[DFT-PBEsol] AuSr2N [P21/m], (110) surface, film 8.9 angstroms in thickness: surface formation energy = 0.83 J m⁻²
[DFT-r2SCAN] Pt3AgCu8 [Pmmm], Pd substituting for Pt (next to 12 Cu), 1 in 12: energy of substitution = 0.21 eV